Simulation summary

At the r2SCAN level, tetragonal double perovskite barium holmium tantalate shows an electron density of states mass of 2.2 m_e, an effective density of conduction states at 300 K of 7.9e+19 per cm³, a distance to the next conduction band of 0.00 eV, a hole mass of 2.5 m_e, a hole density of states mass of 10 m_e and an effective density of valence states at 300 K of 7.9e+20 per cm³.
According to r2SCAN+rVV10, Gd4SiCl6 (No. 55) has a theoretical band gap of 0.0 eV.
At the r2SCAN level, AgCr4SnSe8 (No. 216) shows an elastic constant (C11) of 86.6 GPa, an elastic constant (C12) of 57.2 GPa and an elastic constant (C44) of 27.0 GPa.
According to r2SCAN, Ca2Ru7B8 (P42/m) has a mean Bader charge (Ca) of 1.43 e, a mean Bader charge (Ru) of -0.17 e and a mean Bader charge (B) of -0.21 e.
At the r2SCAN level, NbV4B6 (Cmmm) shows an elastic constant (C44) of 229 GPa, an elastic constant (C55) of 289 GPa and an elastic constant (C66) of 224 GPa.
According to HSE06, Na3InV2O8 (C2/m) has a theoretical least direct gap of 5.08 eV and a theoretical band gap with spin-orbit coupling of 4.89 eV.
At the r2SCAN level, LiSr2Pd4As3 (No. 115) shows a volume of 19 Å³/atom.
At the r2SCAN+rVV10 level, C16H14N2O3S2 (No. 2) shows a volume of 10 Å³/atom.